Simulation summary

At the LDA+SOC level, InSn2N (No. 194) (remark: doubtful) shows a density of states within about 0.2 eV of the Fermi energy of 0.381 states/eV per atom.
At the PBE level, TaRu2Al (No. 123) shows a density of states within about 0.2 eV of the Fermi energy of 0.240 states/eV per atom and a mean Fermi speed of 4.531 10⁵ m/s.
At the PBEsol level, L12 Pt3Ga (Pm-3m) (+4.5% uniaxial strain along [001]) shows a density of states within about 0.2 eV of the Fermi energy of 0.714 states/eV per atom and a mean Fermi speed of 3.311 10⁵ m/s.
At the PW91 level, hcp Cu (+1.5% biaxial strain parallel to (10-10)) shows a density of states within about 0.2 eV of the Fermi energy of 0.323 states/eV per atom and a mean Fermi speed of 9.838 10⁵ m/s.